bare Mo(110), surface Mo atom (bonded to H and 10 Mo, and to Si of the adsorbate; level with the adsorbate-free surface's top heavy atom; one of 2 alike) beside reacted SiH2(NEt2)2 (split into C8H21N2Si (on Mo) and H (on Mo)), coverage 0.65 per nm² | r²SCAN on r²SCAN+rVV10 geometries (remark: other products may be lower) | Bader charge of Mo (ground state): 0.13 e | Bader charge of Mo (with the core hole, counting its charge): -0.36 e | range of the initial-state Mo 3d5/2 shifts over the like atoms (highest less lowest): 0.11 eV